Compound & Symmetry & Case & Theory & Remark & Result \\
\hline
trigonal HfZr$_3$Al$_2$C$_2$ & P3m1 & nitrogen incorporated on the carbon sublattice (next to 6 Zr), 1-in-8 replacement & DFT-PBEsol & - & density of states within about 0.4 eV of the Fermi level 0.361 states/eV per atom \\
hexagonal Ti$_6$CuSe$_2$ & P$\bar{6}$2m & - & DFT-r2SCAN & - & energy of formation -0.64 eV per atom \\
trigonal ZrMo$_3$S$_7$Te & P3m1 & - & GFN1-xTB (tight binding) & doubtful: it relaxed to a cell whose proportions differ from the given one's by over 8% & density of states within about 0.4 eV of the Fermi level 0.100 states/eV per atom \\
VPt3S8 & P-3m1 & Bi substituting for Pt (site 1 of 2), 1 in 9 & r²SCAN+D3(BJ) & - & lattice constant a 3.518 Å; lattice constant c 21.39 Å; mean distance from the doped site to its 6 nearest neighbours 2.643 Å; change in volume per atom 3.819 % \\
tetragonal WGe$_2$ & I4/mmm & (1 0 1) surface plane, 9.2 Å thick film & DFT (LDA) & - & calculated band gap 0.00 eV \\
monoclinic Pd$_8$AuZn$_2$ & C2/m & (1 0 0) surface plane, 13.1 Å thick film & HISS & doubtful: it includes the strain energy of another functional's geometry & surface energy 1.56 J/m² \\
hexagonal Ca$_2$Pb$_3$As$_3$O$_{12}$Cl & P6$_3$/m & - & DFT-PBEsol & - & shear modulus (Hill average) 29.18 GPa; Young's modulus (Hill average) 76.08 GPa; elastic constant C11 94.72 GPa; elastic constant C12 34.44 GPa; elastic constant C13 52.21 GPa; elastic constant C33 128.5 GPa \\
SrSnF6 & R-3 & In substituting for Sn, 1 in 4 & BEEF-vdW & - & net spin moment of the cell 1 μB; largest spin moment on one atom 0.134 μB \\
Sr2CuGa & R3m & - & DFT-r2SCAN & - & density of states within about 0.4 eV of the Fermi level 0.749 states/eV per atom \\
monoclinic Mg$_3$Ag$_2$Ga$_9$ & C2/m & - & MACE-MPA-0 (machine-learned potential) & without LO-TO splitting & top optical phonon 198 cm⁻¹ \\
monoclinic Cs$_2$KRbTe$_4$Se$_2$ & Cm & - & DFT (LDA) & - & hole mass (harmonic mean over directions) 1.654 m_e \\
hexagonal Ti$_3$In$_3$Al$_2$ & P$\bar{6}$2m & (10$\bar{1}$0) surface plane, 12.8 Å thick film & DFT-r2SCAN & - & density of states within about 0.2 eV of the Fermi level 0.651 states/eV per atom \\
CdZn4S2Se3 & Imm2 & (100) surface, 7.9 Å film & DFT-HSE06 & - & electron affinity 3.57 eV \\
hexagonal Y$_2$LuScO$_6$ & P$\bar{6}$m2 & (11$\bar{2}$0) surface plane, 3.6 Å thick film & r²SCAN+D3(BJ)-ATM & - & calculated band gap 3.71 eV \\
orthorhombic YbAuIn$_2$ & Cmcm & (0 0 1) surface plane, 7.5 Å thick film & DFT-r2SCAN & doubtful & density of states within about 0.2 eV of the Fermi level 0.508 states/eV per atom \\
rhombohedral Zr$_2$Nb$_2$C$_3$ & R$\bar{3}$m & (11$\bar{2}$0) surface plane, 6.4 Å thick film & DFT-r2SCAN & - & mean distance to the nearest neighbour 2.124 Å; distance between the film's outermost nuclei 5.083 Å; shortest distance between two atoms 2.065 Å \\
Mo2IrCo & P4/mmm & (110) surface, 5.7 Å film & DFT-r2SCAN & - & density of states within about 0.2 eV of the Fermi level 1.122 states/eV per atom \\
hexagonal Ru$_3$Co & P6$_3$/mmc & - & mBEEF & - & density of states within about 0.2 eV of the Fermi level 0.891 states/eV per atom \\
trigonal Au$_4$AgCu$_2$Sn$_5$ & P3m1 & gallium incorporated on the gold sublattice (site 2 of 4), 1-in-12 replacement & r²SCAN+SOC & doubtful: it includes the strain energy of another functional's geometry & substitution energy 0.51 eV \\
Au & C2/m & Pt substituting for Au (site 2 of 2), 1 in 27 & DFT-PBEsol & doubtful & density of states within about 0.4 eV of the Fermi level 0.263 states/eV per atom \\
MnFeAl & I4mm & - & DFT-HSE06 & - & calculated band gap 0.00 eV \\
monoclinic Ge$_6$Si$_5$C & Pm & aluminum incorporated on the silicon sublattice (site 2 of 5), 1-in-10 replacement & DFT-PBEsol & - & density of states within about 0.4 eV of the Fermi level 0.154 states/eV per atom \\
orthorhombic Au$_4$ZnGe & Fddd & (1 0 0) surface plane, 9.4 Å thick film & DFT-r2SCAN & doubtful & density of states within about 0.2 eV of the Fermi level 0.275 states/eV per atom \\
Ce$_2$Ru$_2$Al & - & (010) surface slab, approximately 10 Å thick & DFT-HSE06 & - & density of states within about 0.2 eV of the Fermi level 0.892 states/eV per atom \\